r2SCAN predicts that Ge2Si in I4/mmm, No. 139 has a net magnetic moment of 0.00 μB per atom.
r2SCAN predicts that the (111) surface plane of TiCo6Al in Fm-3m, No. 225 has a surface energy of 2.24 J/m².
PBEsol predicts that the (110) surface plane of A15 Mo3Sn has a work function of 4.53 eV.
r2SCAN predicts that the (111) surface plane of Mg2RhBeB5 in Pbam, No. 55 has a surface energy of 1.89 J/m².
r2SCAN+U predicts that Sr7CrTa4V4O24 in P-42m, No. 111 has a density of 6.68 g/cm³.
PBEsol gives Sc3Cu5 in P4/mmm a shear modulus of 43 GPa and a Young's modulus of 114 GPa.
r2SCAN gives Li2C2 in Cmce a shear modulus of 29 GPa and a Young's modulus of 71 GPa.
r2SCAN+rVV10 gives the (1-11) surface plane of SbAs7O20 in P1, No. 1 (remark: may be polar) a surface energy of 1.21 J/m².
r2SCAN+rVV10 gives ordered Mg0.75Zn0.25O in P63/mmc, No. 194 a bulk modulus of 145 GPa.
r2SCAN+rVV10 predicts that the (001) surface plane of Hg3Zn3Se4S2 in P-4m2, No. 115 has a surface energy of 0.23 J/m².
r2SCAN gives the (11-20) surface plane of NiCuSb2 in P-3m1, No. 164 (non-spin-polarized) a surface energy of 0.85 J/m².
r2SCAN+U gives the (01-12) surface plane of ScTiO3 in R-3, No. 148 an adsorption energy of H2O on a metal or metalloid ion of -1.28 eV, an adsorption energy of CO on a metal or metalloid ion of -0.92 eV and an adsorption energy of CO on a metal or metalloid ion less that of H2O of 0.36 eV.